crystal & case & theory & remark & ⁷¹Ga NMR quadrupolar coupling parameter C_Q [MHz] & asymmetry ηQ of the quadrupole coupling tensor \\
\hline
amorphous InGaZnO₄ (a-InGaZnO₄) & Ga atom (bonded to 4 O; 3.60 Å from the defect) at interstitial H (charge +1; as a hydroxyl; nearest metals Zn at 2.4 Å, Ga at 2.5 Å, In at 2.8 Å, In at 2.9 Å and Zn at 2.9 Å) & r²SCAN & such values missed their lab check; a learned potential made the glass; includes a lasting rearrangement of the glass & 26.8 & 0.12 \\